DFT results

ordered Hf₀.₇₅Zr₂.₂₅O (10-10) surface (#155) / r2SCAN meta-GGA / work function 3.1 eV